Computed values

ScTiNi2Sn2 (#160), (10-11) slab, Ni-terminated, with Sn beneath | r2SCAN | electron work function: 4.18 eV
AlB2-type zirconium diboride, (10-11) slab, B-terminated, with Zr beneath | r2SCAN | electron work function: 4.09 eV [measured: ZrB2 (P6/mmm): work function 3.7 eV (probably effective work function, type uncertain, thermionic emission)]
Pt4AlSi3 (#6), (0 1 1) slab, AlSi-terminated, with 2 Pt beneath | r2SCAN | electron work function: 4.34 eV
L12 Ni3Pt (#221), (1 1 1) slab, Ni3Pt-terminated, with Ni3Pt beneath | r2SCAN | electron work function: 4.91 eV
Co5Ni2 (#12), (1 1 2) slab, Co5Ni2-terminated, with Co5Ni2 beneath | r2SCAN | electron work function: 4.98 eV
Nb2RuPtSn2 (#122), (1 0 1) slab, terminated by a half-occupied layer of Pt, with NbSn and Ru beneath | r2SCAN | electron work function: 4.31 eV
D023 MnPd3, (1 0 1) slab, Mn-terminated, with Pd and Mn beneath | r2SCAN | electron work function: 4.22 eV
antiperovskite Mn3AgN (#221), (1 1 1) slab, terminated by a half-occupied layer of N, with Mn3Ag beneath | r2SCAN | electron work function: 4.47 eV
SbTeSe3 (#11), (0 0 1) slab, Te-terminated, with Se beneath | r2SCAN+rVV10 | electron work function: 5.04 eV
MAX-phase Ta2GaC, (10-10) slab, terminated by 2 C, with Ta2Ga beneath | r2SCAN | electron work function: 5.05 eV
ScZr5N4 (#12), (0 0 1) slab, Zr-terminated, with N and Zr beneath | r2SCAN | electron work function: 3.78 eV
NiGe2 (Cmce), (100) surface, ending in Ni over 2 Ge | r2SCAN | electron work function: 4.36 eV